Simulation summary

amorphous InGaZnO4 with a low mass density of 5.24 g cm⁻³, O atom (bonded to 2 In and 2 Zn; 3.78 Å from the defect) at an O vacancy holding one H (charge -1; as H on metal; the missing O was bonded to 1 In and 2 Zn; nearest metals In at 1.7 Å, Zn at 1.8 Å, Zn at 1.9 Å, Zn at 2.5 Å and Zn at 3.2 Å)
functional: r2SCAN
remark: not checked against measurements; a learned potential made the glass; metals trap two of the electrons, and in HSE06 such forms are almost never as stable as charge +1; without the cell's charged background, about 0.2 eV higher per unit of positive charge; with the core hole its sign may differ
initial-state O 1s core-level shift (CLS) from the mean O binding energy in the defect-free film: -0.58 eV
O 1s BE shift (initial state only, same atom, defective minus pristine): -0.13 eV